Computed values

| compound | symmetry | case | functional | result |
|---|---|---|---|---|
| IrMnCoSi | F-43m | - | DFT-r2SCAN | average electron speed at the Fermi level 6.629 10⁵ m/s; highest spin magnetic moment among all atomic sites 3.419 μB |
| Co₂FeMnNi₄ | Pmm2 | +1% uniaxial strain parallel to [100] | MEAM (force field) | strain-induced change in total energy 0.496 meV/atom; uniaxial stress (+ tensile, − compressive) 1.423 GPa |